First-principles data

According to r²SCAN, Y6Cu2Al (space group Immm) has a mean Bader charge (Y) of 1.08 e, a mean Bader charge (Cu) of -2.00 e and a mean Bader charge (Al) of -2.46 e.

At the r²SCAN level, TlRu2O8 (space group #12) shows a mean Bader charge (Tl) of 0.96 e, a mean Bader charge (Ru) of 2.33 e and a mean Bader charge (O) of -0.70 e.

At the r²SCAN+rVV10 level, Rb2CoMnS4 (space group #70) shows a mean Bader charge (Rb) of 0.83 e, a mean Bader charge (Co) of 0.86 e, a mean Bader charge (Mn) of 1.14 e and a mean Bader charge (S) of -0.91 e.

According to r²SCAN+rVV10, Cs2OsO2Br4 (space group #139) has a mean Bader charge (Cs) of 0.86 e, a mean Bader charge (Os) of 1.91 e, a mean Bader charge (O) of -0.82 e and a mean Bader charge (Br) of -0.50 e.

According to r²SCAN, K2PaTaO6 (space group #99) has a mean Bader charge (K) of 0.85 e, a mean Bader charge (Pa) of 2.97 e, a mean Bader charge (Ta) of 2.97 e and a mean Bader charge (O) of -1.27 e.

According to r²SCAN+rVV10, CsRb2AsCl6 (space group #14) has a mean Bader charge (Cs) of 0.87 e, a mean Bader charge (Rb) of 0.87 e, a mean Bader charge (As) of 1.38 e and a mean Bader charge (Cl) of -0.66 e.

According to r²SCAN+rVV10, Ba6AuP2I3 (space group #12) has a mean Bader charge (Ba) of 1.33 e, a mean Bader charge (Au) of -1.63 e, a mean Bader charge (P) of -1.91 e and a mean Bader charge (I) of -0.84 e.

According to r²SCAN, NaPF6 (space group #225) has a mean Bader charge (Na) of 0.93 e, a mean Bader charge (P) of 4.02 e and a mean Bader charge (F) of -0.82 e.

According to r²SCAN+rVV10, CoIn2Te4 (space group #121) has a mean Bader charge (Co) of 0.55 e, a mean Bader charge (In) of 0.80 e and a mean Bader charge (Te) of -0.54 e.

At the r²SCAN+rVV10 level, Ba2P2S6 (space group #14) shows a mean Bader charge (Ba) of 1.54 e, a mean Bader charge (P) of 1.36 e and a mean Bader charge (S) of -0.96 e.

According to r²SCAN, SrZn2Sn2 (space group #129) has a mean Bader charge (Sr) of 1.41 e, a mean Bader charge (Zn) of -0.11 e and a mean Bader charge (Sn) of -0.59 e.

According to r²SCAN, La2Pd6Ge (space group C2/m) has a mean Bader charge (La) of 1.56 e, a mean Bader charge (Pd) of -0.54 e and a mean Bader charge (Ge) of 0.13 e.